| compound | system | functional | remark | result |
|---|---|---|---|---|
| gas-phase ligand exchange between SiH3N(CH3)2 and SiF4 to form SiH2FN(CH3)2 and SiHF3 | - | PBE0-D3(BJ)//ωB97X-D3(BJ) | not checked against measurements | reaction enthalpy at 298 K -13.1 kJ/mol |
| gas-phase ligand exchange between RhF6 and BCl3 to form RhClF5 and BCl2F | - | ωB97M-V//ωB97X-D3(BJ) | not checked against measurements | reaction enthalpy at 298 K -114.3 kJ/mol; Gibbs energy of reaction at 100 °C and 1 bar -128.1 kJ/mol; Gibbs energy of reaction at 200 °C and 1 bar -131.5 kJ/mol; Gibbs energy of reaction at 300 °C and 1 bar -134.9 kJ/mol; Gibbs energy of reaction at 400 °C and 1 bar -138.3 kJ/mol |
| gas-phase addition Mo((CH3)3CN)2Cl2 + BH3 → MoH(BH2NC(CH3)3)((CH3)3CN)Cl2 | - | r2SCAN-D4//ωB97X-D3(BJ) | not checked against measurements; a species has a lower, rearranged form | reaction enthalpy at 298 K -93.2 kJ/mol |
| gas-phase proton-transfer reaction NbHCl4 + H2 → NbH2Cl3 + HCl | - | r2SCAN-D4//ωB97X-D3(BJ) | the same calculation in ωB97M-V missed its lab check on transition metals' reaction enthalpies | reaction enthalpy at 298 K 136.0 kJ/mol |
| gas-phase ligand exchange between HfHI3 and AlH3 to form HfH2I2 and AlH2I | - | ωB97M-V//ωB97X-D3(BJ) | not checked against measurements | reaction enthalpy at 298 K 43.0 kJ/mol; Gibbs energy of reaction at 100 °C and 1 bar 32.4 kJ/mol; Gibbs energy of reaction at 200 °C and 1 bar 28.7 kJ/mol; Gibbs energy of reaction at 300 °C and 1 bar 24.8 kJ/mol; Gibbs energy of reaction at 400 °C and 1 bar 20.8 kJ/mol |
| formation of Mo(NH2)2I4 from MoI4 and N2H4 by gas-phase oxidative addition | - | r2SCAN-D4//ωB97X-D3(BJ) | the same calculation in ωB97M-V missed its lab check on transition metals' reaction enthalpies | reaction enthalpy at 298 K -76.5 kJ/mol |
| gas-phase protolysis Ir(EtCp)(CO)2 + HCOOH → Ir(HCOO)(CO)2 + EtCpH | EtCpH: 1-ethylcyclopentadiene | r2SCAN-D4//ωB97X-D3(BJ) | the same calculation in ωB97M-V missed its lab check on transition metals' reaction enthalpies | reaction enthalpy at 298 K 54.1 kJ/mol |
| gas-phase reaction of WO2Cl2 with (CH3)2NNH2 giving WO2(CH3N(CH3)NH)Cl and HCl | - | PW6B95-D3(BJ)//ωB97X-D3(BJ) | the same calculation in ωB97M-V missed its lab check on transition metals' reaction enthalpies | reaction enthalpy at 298 K -4.8 kJ/mol |
| the gas-phase ligand exchange WH2Cp2 + SiH3N(CH3)2 → WH(N(CH3)2)Cp2 + SiH4 | - | PW6B95-D3(BJ)//ωB97X-D3(BJ) | not checked against measurements | reaction enthalpy at 298 K 69.8 kJ/mol |
| the gas-phase reaction PtO2 → PtO + O | - | CCSD(T)//PBE0-D3(BJ) | not checked against measurements; a large T1 diagnostic; the program warned about an electronic state | reaction enthalpy at 298 K 487.6 kJ/mol |
| the gas-phase ligand exchange PtHCl(CO)2 + SiH4 → PtH2(CO)2 + SiH3Cl | - | ωB97M-V//ωB97X-D3(BJ) | not checked against measurements | reaction enthalpy at 298 K -45.1 kJ/mol; Gibbs energy of reaction at 100 °C and 1 bar -49.7 kJ/mol; Gibbs energy of reaction at 200 °C and 1 bar -51.3 kJ/mol; Gibbs energy of reaction at 300 °C and 1 bar -52.9 kJ/mol; Gibbs energy of reaction at 400 °C and 1 bar -54.7 kJ/mol |
| vapor-phase SiF2 insertion into a bond of GeH4 producing GeH3SiHF2 | - | CCSD(T)//ωB97X-D3(BJ) | - | reaction enthalpy at 298 K -135.1 kJ/mol |
| the gas-phase abstraction Ga(C2H5)3 + Br → Ga(C2H4)(C2H5)2 + HBr | - | r2SCAN-D4//ωB97X-D3(BJ) | - | reaction enthalpy at 298 K -11.0 kJ/mol |
| bimolecular gas-phase abstraction step SiCl3 + GeCl2 → SiCl4 + GeCl | - | ωB97M-V//ωB97X-D3(BJ) | - | reaction enthalpy at 298 K -58.5 kJ/mol; Gibbs energy of reaction at 100 °C and 1 bar -44.3 kJ/mol; Gibbs energy of reaction at 200 °C and 1 bar -40.6 kJ/mol; Gibbs energy of reaction at 300 °C and 1 bar -36.8 kJ/mol; Gibbs energy of reaction at 400 °C and 1 bar -33.1 kJ/mol |
| reaction CpRh(C2H4)2(g) + CH3SH(g) → Rh(C2H4)2(CH3S)(g) + C5H6(g) | - | PW6B95-D3(BJ)//ωB97X-D3(BJ) | the same calculation in ωB97M-V missed its lab check on transition metals' reaction enthalpies | reaction enthalpy at 298 K 112.5 kJ/mol |
| gas-phase proton-transfer reaction Ti(NH2)3F + NH3 → Ti(NH2)4 + HF | - | r2SCAN-D4//ωB97X-D3(BJ) | the same calculation in ωB97M-V missed its lab check on transition metals' reaction enthalpies | reaction enthalpy at 298 K 124.7 kJ/mol |